Crystal	Case	Method	Remark	Soft-mode frequency along a [cm-1]	Soft-mode frequency along b [cm-1]	Soft-mode frequency along c [cm-1]	Soft-mode share of the ionic permittivity along a	Soft-mode share of the ionic permittivity along b	Soft-mode share of the ionic permittivity along c
(110)-oriented SrTiO3/SrZrO3 perovskite superlattice	layer thicknesses of 1 and 1 cation planes, no external stress, P21 phase, pseudocubic a ≤ b	DFT (LDA)	the same calculation in r2SCAN+rVV10 missed its lab check; the cell is polar, so this may be a frozen ferroelectric's response; omits the quantum motion that keeps real SrTiO3 non-polar	100	143	147	0.17	0.14	0.25
perovskite-type SrTiO3 in which hafnium replaces 1 of the titanium atoms in 4 formula units	pseudomorphic (001) layer, equibiaxial strain 0%, crystal symmetry P1, pseudocubic axis convention a ≤ b	DFT (LDA)	the same calculation in r2SCAN+rVV10 missed its lab check; for one orientation of the dopants; the cell is polar, so this may be a frozen ferroelectric's response; its symmetry isn't settled; r2SCAN+rVV10 missed a lab check of how strain shifts anatase's soft mode; omits the quantum motion that keeps real SrTiO3 non-polar	91	23	54	0.15	0.23	0.12